Simulation summary

A surface Al atom (bonded to 5 O, and to F of the adsorbate; 2.0 Å below the adsorbate-free surface's top heavy atom) beside intact adsorbed CH3F on amorphous Al2O3 surface with OH at an areal density of 7.2 nm⁻² (surface concentration Γ = 0.90 nm⁻²) was studied in PBEsol ΔSCF on r2SCAN+rVV10 geometries (remark: its lab check passed, but had no case like this; one small patch, and a learned potential made the glass; the surface is metastable, as it has a lower form), where its core-level Al 2p3/2 binding-energy shift (relative to the substrate's own line) equals 0.87 eV.
An Al atom (in C2H6Al; bonded to 2 C, and to Si of the surface) of the adsorbed product of the step Si-H* + AlMe3 → Si-AlMe2* + CH4 on H-terminated Si(100)-(2×1) (one H per dimer atom) (surface concentration Γ = 0.85 nm⁻²) was studied in HSE06 ΔSCF on r2SCAN+rVV10 geometries (remark: not checked against measurements; the product may have lower forms), where its core-level Al 2p3/2 binding-energy shift (relative to Al bonded to 3 C in gaseous AlMe3) equals -1.24 eV.
An Al atom (bonded to H and N, and to 2 Ru of the surface) of intact adsorbed AlH3(NMe3) on bare RuAl(110) (coverage 1.00 per nm²) was studied in RPBE ΔSCF on r2SCAN+rVV10 geometries (remark: not checked against measurements; partly dissociated, with a bond stretched by over 18%), where its core-level Al 2p3/2 binding-energy shift (relative to Al bonded to 3 H and N in gaseous AlH3(NMe3), after adding the adsorbate-free surface's work function) equals -1.06 eV.
Within r2SCAN ΔSCF on r2SCAN+rVV10 geometries, a surface Al atom (bonded to 6 Ni and 3 Al, and to F and C of the adsorbate; 0.1 Å above the adsorbate-free surface's top heavy atom) beside reacted hexafluorobutadiene (split into 2 × F (on Al) and C4F4 (on Al and Ni)) on bare NiAl(110) surface (surface concentration Γ = 1.08 nm⁻²) (remark: its lab check passed, but had no case like this; other products may be lower) is found to have a core-level Al 2p3/2 binding-energy shift (relative to the substrate's own line) of 0.97 eV, an initial-state part of the Al 2p3/2 shift (relative to the substrate's own line) of 0.96 eV and a final-state (screening) part of the Al 2p3/2 shift (relative to the substrate's own line) of 0.01 eV.
Within PBEsol ΔSCF on r2SCAN+rVV10 geometries, an Al atom (in C3H9AlNO; bonded to O and N, and to 2 O of the surface) of the adsorbed product of the step O-AlMe(OiPr)* + NH3 → O-Al(NH2)(OiPr)* + CH4 (earlier: AlMe2(OiPr) monomer binds at O-H and loses Me as CH4) on α-cristobalite SiO2(101) with 4.9 single silanols per nm² (coverage 0.61 per nm²) (remark: not checked against measurements; the product may have lower forms) is found to have a core-level Al 2p3/2 binding-energy shift (relative to Al bonded to O and 2 C in gaseous AlMe2(OiPr)) of 0.41 eV.
A surface Al atom (bonded to 3 N, and to F of the adsorbate; level with the adsorbate-free surface's top heavy atom; Al-N 1.81 to 1.90 Å, Al-adsorbate F 1.82 Å; one of 2 alike) beside intact adsorbed WF6 on bare AlN(10-10) surface (surface concentration Γ = 1.08 nm⁻²) was studied in PBEsol ΔSCF on r2SCAN+rVV10 geometries (remark: its lab check passed, but had no case like this; partly dissociated, with a bond stretched by over 18%; at best metastable, as a reacted form is lower), where its core-level Al 2p3/2 binding-energy shift (relative to the substrate's own line) equals 0.83 eV.
Within RPBE ΔSCF on r2SCAN+rVV10 geometries, an Al atom (in AlCl2; bonded to 2 Cl, and to 3 Ru of the surface) of reacted AlCl3 (split into AlCl2 (on Ru) and Cl (on Ru)) on bare Ru(0001) (coverage 0.99 per nm²) (remark: not checked against measurements; other products may be lower) is found to have a core-level Al 2p3/2 binding-energy shift (relative to Al bonded to 3 Cl in gaseous AlCl3, after adding the adsorbate-free surface's work function) of -4.53 eV.
Within HSE06 ΔSCF on r2SCAN+rVV10 geometries, an Al atom (in CH4AlO; bonded to O and C, and to 2 O of the surface) of the adsorbed product of the step O-AlMe2* + H2O → O-AlMe(OH)* + CH4 (earlier: AlMe3 monomer binds at O-H and loses Me as CH4) on amorphous InGaZnO4 surface with OH at an areal density of 6.9 nm⁻² (surface concentration Γ = 0.86 nm⁻²) (remark: not checked against measurements; one small patch, and a learned potential made the glass; the surface is metastable, as it has a lower form; the product may have lower forms) is found to have a core-level Al 2p3/2 binding-energy shift (relative to Al bonded to 3 C in gaseous AlMe3) of -1.43 eV.